DFT results

DFT-r2SCAN gives NaCaLaCl$_{6}$ (space group P3) a ρ of 3.223 g/cm^3, an average nearest-neighbor distance of 2.875 Å, an a of 7.501 Å, a cell parameter along the c axis of 4.386 Å and an average distance from the Cl site to its 12 nearest neighbors of 3.263 Å.

DFT-r2SCAN gives Cs2SnCl5I (space group I4mm) a ρ of 3.641 g/cm^3, an average nearest-neighbor distance of 2.797 Å, an a of 7.774 Å, a cell parameter along the c axis of 10.40 Å and an average distance from the Sn site to its 5 nearest neighbors of 2.464 Å.

DFT-HSE06 gives BeZn3Se3Te (space group Pmm2) a ρ of 5.164 g/cm^3, an average nearest-neighbor distance of 2.427 Å, an a of 4.004 Å, a unit-cell parameter b of 4.005 Å, a cell parameter along the c axis of 11.42 Å and an average distance from the Be site to its 4 nearest neighbors of 2.316 Å.

DFT-r2SCAN predicts that V$_{2}$Ru$_{2}$CoPt$_{3}$ (space group Fmmm) has a ρ of 14.54 g/cm^3, an average nearest-neighbor distance of 2.632 Å, an a of 7.416 Å, a unit-cell parameter b of 7.470 Å, a cell parameter along the c axis of 7.819 Å and a mean interatomic distance between platinum and its 12 nearest neighbouring atoms of 2.676 Å.

DFT-PBEsol gives Mn5Os (space group Cmmm) (remark: doubtful) a ρ of 11.37 g/cm^3, an average nearest-neighbor distance of 2.483 Å, an a of 3.588 Å, a unit-cell parameter b of 10.73 Å, a cell parameter along the c axis of 3.529 Å and an average distance from the Os site to its 12 nearest neighbors of 2.536 Å.

DFT-r2SCAN predicts that KBC (space group P6$_{3}$/mmc) has a ρ of 2.964 g/cm^3, an average nearest-neighbor distance of 2.052 Å, an a of 2.857 Å, a cell parameter along the c axis of 9.815 Å and an average distance from the K site to its 18 nearest neighbors of 2.923 Å.

DFT-PBEsol gives In3Al2SbTe6 (space group C2/m) a ρ of 6.240 g/cm^3, an average nearest-neighbor distance of 2.932 Å, an a of 7.351 Å, a unit-cell parameter b of 12.65 Å, a cell parameter along the c axis of 7.753 Å and a lattice parameter β (conventional cell) of 108.3 degrees.

DFT-r2SCAN predicts that Ga$_{3}$PAs$_{2}$ (space group Imm2) has a ρ of 4.937 g/cm^3, an average nearest-neighbor distance of 2.393 Å, an a of 3.957 Å, a unit-cell parameter b of 11.86 Å, a cell parameter along the c axis of 5.590 Å and an average distance from the Ga site to its 4 nearest neighbors of 2.422 Å.